First-principles data

1. V_O defect in amorphous InGaZnO4 with a low density of 5.24 g/cm³, 168-atom sample no. 4, Fermi level at the conduction band minimum, against ½O2: HSE (remark: a learned potential made the glass; not checked against measurements) lowest formation energy plus long-range migration barrier (charge +2) 4.05 eV
2. H-covered Si(001)-2×1, band of the bend of GeH bonded to three Si (2 modes per cell) at the reacting site after the step H* + H* → H2(g) (with one atom from each of two neighbouring top atoms that aren't dimerised (SiH-H and GeH-H); each site atom also has an outer H), 2.4 nm² cell: GGA-PBEsol (remark: not checked against measurements; the product may have lower forms) infrared intensity (per cell, field normal to the surface) 0.1 km/mol
3. surface decomposition of COH* to CO* + H* on the Si termination of tetragonal-phase WSi2(112): harmonic transition-state theory on RPBE//rev-vdW-DF2 (remark: a lower minimum than the products' lies just after the saddle) log10 of the backward rate constant in s⁻¹ (300 °C, per site at unit coverages) 0.9
4. a-Si3N4 surface bearing 4.3 NH2 groups and 4.3 NH groups per nm², reaction N-H* + Mo(NtBu)2(NMe2)2 → N-Mo(NtBu)(NHtBu)(NMe2)2* (Mo(NtBu)2(NMe2)2 = bis(tert-butylimido)bis(dimethylamido)molybdenum), 2.33 nm² cell: optB88-vdW//r2SCAN+rVV10 (remark: not checked against measurements; its edge-sharing tetrahedra may be unusually reactive; one patch of a glass that a learned potential made; the slab has a lower form) reaction energy (from the separated reactants to the adsorbed products) -0.91 eV
5. bare TiN(100) versus amorphous Si3N4 with 4.3 NH2 and 4.3 NH per nm², initial uptake of RuO4 after the inhibitor butylamine (100 Pa; a full layer wherever it stays), precursor at 10 Pa: transition-state theory on optB88-vdW//r2SCAN+rVV10 (no better than guessing on published processes) (remark: r2SCAN+rVV10 missed its lab check on sticking probabilities; first steps on ideal surfaces, not a film's selectivity; one patch of a glass that a learned potential made; the limits are for a further step that takes 1 s or no time; the slab has a lower form; this approach missed its lab check on selectivity; uptake on Si3N4 may be too low; uptake on TiN(100) is rough) lower limit of log10 of the uptake rate on TiN(100) over that on Si3N4 (350 °C) 6.7, upper limit of log10 of the uptake rate on TiN(100) over that on Si3N4 (350 °C) 8.4
6. an isolated pair of neutral Si and Se atoms, lowest electronic state found, relative to the separate atoms: scalar-relativistic r2SCAN (remark: not checked against measurements) interaction energy (1.8 Å apart) -4.300 eV, interaction energy (2 Å apart) -5.558 eV
7. formation of TiCpCl2* + AlH3Cl* from TiCpCl3* + AlH3* on the Al-terminated Al3Ti(110) slab: harmonic transition-state theory on rev-vdW-DF2 (remark: this method missed its lab check on barriers; only an estimate, as no saddle converged) log10 of the forward rate constant in s⁻¹ (200 °C, per site at unit coverages) 7.0, log10 of the forward rate constant in s⁻¹ (300 °C, per site at unit coverages) 7.9, log10 of the forward rate constant in s⁻¹ (400 °C, per site at unit coverages) 8.6, log10 of the backward rate constant in s⁻¹ (300 °C, per site at unit coverages) -0.2
8. the reactant complex of the gas-phase abstraction MoF6 + H → MoF5 + HF, doublet: PBE0-D3(BJ)//ωB97X-D3(BJ) (remark: not checked against measurements) enthalpy at 298 K relative to the separated reactants 0.6 kJ/mol